Computed values

[Cd(NH2OH)(OH)(H2O)4]+ in aqueous media (octahedral, singlet, ligand bound by 1 amine N, protonated at O on N; ligand, in any protonation state: hydroxylamine) was studied in ωB97M-V/SMD//B3LYP-D4 with no outer waters, where its IAO charge on Cd equals 1.56 e, its NH2OH ligand charge (IAO) equals -0.05 e, its IAO group charge averaged over the water ligands equals 0.06 e, its net IAO charge on coordinated hydroxide equals -0.73 e and its most positive IAO partial charge among the hydrogen atoms equals 0.429 e.